compound; symmetry; functional; result
ScCdInO4 (scandium cadmium indium oxide); R3m, no. 160; HSE06; calculated Eg (direct) 2.712 eV
MgCd2HgS4 (magnesium cadmium mercury sulfide); P3m1, no. 156; HSE06@PBE; calculated electronic band gap 1.69 eV